Calculated properties

Formula & Symmetry & Theory & Mean distance from Fe to its 8 nearest neighbours [Å] & Mean distance from Ru to its 8 nearest neighbours [Å] \\
\hline
Fe$_2$Ru$_3$Co$_4$Ni & Pm & DFT-PBEsol & 2.366 & 2.558 \\